formula; symmetry; system; functional; result
BaCaSn; #129; at 600 K; r2SCAN meta-GGA; "lattice thermal conductivity (a) 1.1 W/(m K); lattice thermal conductivity (b) 1.1 W/(m K); lattice thermal conductivity (c) 0.86 W/(m K)"
Sr2AgSbO6; #14; at 600 K; r2SCAN meta-GGA; "lattice thermal conductivity 2.3 W/(m K); isotopically pure lattice thermal conductivity 2.3 W/(m K); lattice thermal conductivity in 100 nm grains 2.1 W/(m K); lattice thermal diffusivity 0.85 mm²/s; isochoric heat capacity 2.75 MJ/(m³ K); heat capacity weighted anharmonic linewidth percent of frequency 5.4"